{"compound": "MoSI", "space_group": "F-43m, no. 216", "system": "temp. 600 K", "method": "r2SCAN", "phononic part of the thermal conductivity [W m-1 K-1]": 2.1, "lattice thermal conductivity κ_pure of isotopically pure material [W m-1 K-1]": 2.1, "κph with boundary scattering for 100 nm grains [W m-1 K-1]": 1.6, "lattice contribution to the thermal diffusivity [mm²/s]": 1.3, "constant-volume heat capacity [MJ/(m³ K)]": 1.68, "anharmonic phonon linewidth as a percentage of phonon frequency (weighted by heat capacity)": 1.6}
{"compound": "BaAg2SnSe2S2", "space_group": "C2", "method": "r²SCAN+rVV10 and r²SCAN", "remark": "signs depend on the cell's orientation", "piezoelectric coefficient d34 [pC/N]": -1.6, "piezoelectric coefficient d36 [pC/N]": 9.2}
{"compound": "SrY2S4", "space_group": "Cmcm, no. 63", "system": "electrons", "method": "HSE06 + SOC", "thermoelectric power (TEP) at room temperature with doping of 1e+18 per cubic centimetre [uV/K]": -435, "thermoelectric power (TEP) at room temperature with doping of 1e+19 per cubic centimetre [uV/K]": -242, "thermoelectric power (TEP) at room temperature with doping of 1e+20 per cubic centimetre [uV/K]": -85, "thermoelectric power (TEP) at room temperature with doping of 1e+21 per cubic centimetre [uV/K]": -19}
{"compound": "magnesium niobate (MgNb2O6)", "space_group": "P42/mnm, no. 136", "method": "r2SCAN", "remark": "has imaginary modes", "high-frequency dielectric constant": 5.40, "index of refraction (n)": 2.32, "optical birefringence": 0.106, "normal-incidence reflectivity from ε∞": 0.159, "electronic polarisability [Å³ per formula unit]": 14.6, "maximum polar-mode LO frequency ωLO [cm⁻¹]": 857}
{"compound": "BaRuIrGe2", "space_group": "I-4m2", "method": "PBEsol + SOC", "ρa(300 K) [micro-ohm cm]": 35, "c-axis resistivity at room temperature [micro-ohm cm]": 14}
{"compound": "La2MgPdO6", "space_group": "P21/c", "method": "r2SCAN", "remark": "without LO-TO splitting", "top zone-centre optical mode [cm⁻¹]": 654}
{"compound": "YPtGa", "space_group": "Pnma", "method": "r2SCAN", "rms vibrational amplitude of yttrium along a single axis at T = 298 K [Å]": 0.086, "rms vibrational amplitude of platinum along a single axis at T = 298 K [Å]": 0.085, "rms vibrational amplitude of gallium along a single axis at T = 298 K [Å]": 0.090}
{"compound": "CaN", "space_group": "C2/m", "method": "r2SCAN", "first moment of the normalized phonon density of states [cm⁻¹]": 317, "ΘD from the first moment of the phonon DOS [K]": 608, "maximum phonon gap [cm⁻¹]": 925, "zero-point energy (ZPE) [meV per atom]": 59.0, "cv at 298 K [J g⁻¹ K⁻¹]": 0.763}
{"compound": "β-molybdenum(VI) oxide", "space_group": "P21/c, no. 14", "system": "temp. 300 K", "method": "r2SCAN", "median phonon MFP for thermal transport [nm]": 6.3, "median phonon group velocity (heat-carrying modes) [km s⁻¹]": 3.0, "median lifetime of heat-carrying phonons [ps]": 2.2}
{"compound": "RuSbO4", "space_group": "I41md, no. 109", "system": "temp. 300 K", "method": "r2SCAN", "phonon thermal conductivity in the a direction inside one 100 nm grain [W m-1 K-1]": 17, "b-axis κph within one 100 nm crystallite [W m-1 K-1]": 17, "κL along c in a single 100 nm grain [W m-1 K-1]": 24}
{"compound": "Tb2PtAl6Si4", "space_group": "R-3m, no. 166", "method": "r2SCAN", "Drude plasma frequency [eV]": 4.0, "Fermi-surface rms of the electron group velocity [×10⁶ m/s]": 0.75, "logarithmic average phonon frequency ω_log [meV]": 22, "root-mean-square phonon energy ħω_2 weighted by electron–phonon coupling [meV]": 29, "electron-phonon coupling constant λ times mean square phonon energy [meV²]": 200, "phonon energy at 50% of the integrated e-ph coupling strength λ [meV]": 23}
{"compound": "IrPS", "space_group": "P213, no. 198", "method": "r2SCAN", "cohesion energy calculated with SO coupling [eV atom⁻¹]": 5.10}